Calculated properties

Within HSE06+D3, a sheet of NiPSe3 [R-3] (2 layers) (remark: not the ground state) is found to have a calculated electronic band gap of 1.73 eV. In experiments on bulk NiPSe3 (C2/m), the optical gap is 1.2 eV. Hf3ZrC2Sn2(11-20) surface [P3m1, #156] (t_film = 5.0 Å) was studied in HSE06, where its calculated electronic band gap equals 0.00 eV. Nb2Rh(100) surface [I4/mcm, #140] (t_film = 9.3 Å) was studied in r2SCAN, where its calculated electronic band gap equals 0.00 eV. MoRuGe2 [P21, #4] was studied in PBEsol, where its calculated electronic band gap equals 0.00 eV. CsHg2GaSe4 [I222, #23] was studied in HSE06, where its calculated electronic band gap equals 2.38 eV. RaIrPtSe6 [P312, #149] was studied in HSE06, where its calculated electronic band gap equals 0.00 eV. NaLi4NBr2(11-20) surface [R-3m, #166] (t_film = 9.5 Å) was studied in MGGAC, where its calculated electronic band gap equals 2.28 eV. Within HSE06, the (10-10) surface of PtAgBi2 [P-3m1] (11.5 Å film) is found to have a calculated electronic band gap of 0.00 eV. Within HSEsol+SOC, barium fluosilicate(11-20) surface [R-3m, #166] (t_film = 10.8 Å) is found to have a calculated electronic band gap of 9.22 eV. Within BEEF-vdW, TaNb2Ge2(101) surface [P4/mbm, #127] (t_film = 9.4 Å) is found to have a calculated electronic band gap of 0.00 eV. Within HSE06, a (001) surface slab of MgTaGe (approximately 14 Å thick, indexed in the ordered unit cell, with In on the outermost Mg sites) is found to have a calculated electronic band gap of 0.00 eV. A (100) film of WMo (about 8 Å thick, with Nb for the outermost Mo) was studied in HSE06, where its calculated electronic band gap equals 0.00 eV.